{"compound": "InRh2VNb", "space_group": "I4mm", "method": "OFR2", "calculated band gap [eV]": 0.0}
{"compound": "Zr2ZnIn", "space_group": "I4/mmm", "system": "(100) surface, 4.3 Å film", "method": "r2SCAN", "work function [eV]": 3.7}